Simulation summary

Compound; Space group; Theory; Remark; Mixing energy relative to NaAcTe2 and NaLaTe2 in the R-3m structure [meV per atom]
Ac2LaNa3Te6; C2/m; HSE06; doubtful: it includes the strain energy of another functional's geometry; 1.724